Calculated properties

With r²SCAN+SOC, we obtain for YRu2P2(100) [I4/mmm, no. 139] (4.0 Å film) a workfunction of 4.32 eV.

Calculations on a sheet of stage-2 lithiated graphite (LiC12) (2 layers) with PBE+D3(BJ) yield a workfunction of 3.27 eV.

Calculations on I substituting for S in a sheet of InS (1 in 18) with DFT (PBE) (remark: doubtful) yield a workfunction of 4.30 eV.

With DFT (PBEsol), we obtain for Na4IrO4(001) [I4/m, no. 87] (7.0 Å film) a workfunction of 3.31 eV.

Calculations on the (010) surface of PtGe2 [Pnnm] (15.5 Å film) with DFT-LDA yield a workfunction of 4.82 eV.

With DFT-LDA, we obtain for IrCoSi2(001) [P21, no. 4] (9.2 Å film) a workfunction of 4.83 eV.

With r2SCAN meta-GGA, we obtain for a (100) film of GaSn (about 11 Å thick) a workfunction of 4.17 eV.

With DFT (PBEsol), we obtain for the (100) surface of PtPdSi [I-4m2] (6.0 Å film) (remark: doubtful) a workfunction of 4.94 eV.

Calculations on a sheet of NbSSe [R3m, no. 160] (1 layer) with r²SCAN+rVV10 (remark: doubtful) yield a workfunction of 6.03 eV.

With DFT (PBEsol), we obtain for OsRuB4(110) [Pmm2, no. 25] (7.3 Å film) a workfunction of 5.46 eV.

With DFT (PBE), we obtain for the (0001) surface of hcp Fe [P63/mmc] (3.8 Å film) (remark: doubtful) a workfunction of 5.02 eV. Experimentally, Fe (bcc, Im-3m) has a work function of 4.7 eV (photoelectric).

With PW91, we obtain for a (10-10) film of Ag (about 10 Å thick) a workfunction of 4.36 eV.